Computed values

Crystal & System & Method & Remark & Result \\
\hline
(Hf, C)-codoped Al₀.₆₇Sc₀.₃₃N in the layered hexagonal structure (buckling fixed at zero, 4.17% cation and 4.17% anion substitution, respectively) & stress-free, one quasi-random Al30Sc16Hf2C2N46 cell & GGA-PBEsol & not checked against measurements & unit-cell parameter a 3.453 Å; c lattice parameter 4.318 Å \\
anatase TiO₂ co-doped with 1 In substituting for Ti and 1 interstitial H per 16 formula units & lowest arrangement found, stress-free, space group Pm, the ideal anatase cell's axes a ≤ b & GGA-PBEsol & not checked against measurements & cell parameter a 3.775 Å; b 3.810 Å; unit cell parameter c 9.656 Å; unit-cell volume per formula unit (V/Z) 34.72 Å3; maximum absolute deviation of the lattice angles α, β, γ from 90° 0.1 ° \\
wurtzite Zn0.67Mg0.33O with Be on 4.17% of the cation sites & stress-free, one quasi-random Zn30Mg16Be2O48 cell & r2SCAN+rVV10 & not checked against measurements & unit-cell parameter a 3.215 Å; c lattice parameter 5.122 Å \\
GaN, layered hexagonal, buckling suppressed by constraint, cation-site dopants Zn (16.7%) and Sn (16.7%) & stress-free, one quasi-random Ga32Zn8Sn8N48 cell & LDA & not checked against measurements & unit-cell parameter a 3.343 Å; c lattice parameter 4.763 Å \\
zincblende AlN with 8.33% of the cations replaced by Si and 8.33% of the anions by C & stress-free, one quasi-random Al44Si4C4N44 cell & GGA-PBEsol & not checked against measurements & unit-cell parameter a 4.376 Å \\
AlN, layered hexagonal, buckling suppressed by constraint, cation-site dopants B (12.5%) and Gd (12.5%) & stress-free, one quasi-random Al36B6Gd6N48 cell & LDA & not checked against measurements & unit-cell parameter a 3.385 Å; c lattice parameter 4.159 Å \\
zinc blende GaN co-doped with 12.5% Mg and 12.5% Sn on the cation sites & stress-free, one quasi-random Ga36Mg6Sn6N48 cell & r2SCAN+rVV10 & not checked against measurements & unit-cell parameter a 4.568 Å \\
(Ca, O)-codoped Al₀.₇₅Sc₀.₂₅N in the layered hexagonal structure (buckling fixed at zero, 4.17% cation and 4.17% anion substitution, respectively) & stress-free, one quasi-random Al34Sc12Ca2N46O2 cell & r²SCAN & not checked against measurements & unit-cell parameter a 3.413 Å; c lattice parameter 4.325 Å \\